BaSrY2Se6 (Cm); r2SCAN; directional harmonic mean hole mass ⟨1/mh*⟩⁻¹ 0.786 m_e
HgInAsSe (R3m); r2SCAN (remark: without LO-TO splitting); highest Γ-point phonon frequency 216 1/cm
Br2Li4O (#139), [110] axis strained by +2.25%, remaining dimensions unchanged; DD-RSH-CAM; theoretical energy gap 7.64 eV
BaIrNiCu (R3m); PBEsol+DMFT; largest screened d-shell local moment in the paramagnetic phase 0.182 μ_B; maximum instantaneous local moment of a d shell 1.004 μ_B; quasiparticle mass enhancement 1.239
HfIr (P4/mmm), on the lattice of NbIr; PBEsol+SOC (remark: without LO-TO splitting); highest Γ-point phonon frequency 169 1/cm
In2PbSn (#119), uniaxial strain ∥ [010]: -1%; SOGGA; electronic density of states near the Fermi level (within about 0.2 eV) 0.529 states/eV per atom; E_strain 0.117 meV/atom; uniaxial stress σ (positive in tension) -0.236 GPa
niobium diphosphide (#12); HISS; theoretical energy gap 0.00 eV
CuIr3 (#65); PBEsol; atomic volume 13.6 Å3/atom
FrAu3S2 (P-3m1); r2SCAN+SOC; E_form -0.55 eV per atom
strontium metatantalate (#123); PET-OMat-S (machine-learned potential); average lattice thermal conductivity at room temperature 6.937 W/mK; κph(300 K) perpendicular to the c axis 8.024 W/mK; c-axis component of the lattice thermal conductivity tensor at room temperature 4.764 W/mK; κl,avg (300 K, no isotope scattering) 6.943 W/mK
NbPd2Sn (#225); PBEsol (remark: without LO-TO splitting); highest Γ-point phonon frequency 154 1/cm
In2Lu3Ru4Y3 (#139); PET-MAD-S 1.6 (machine-learned potential); E_form -0.53 eV per atom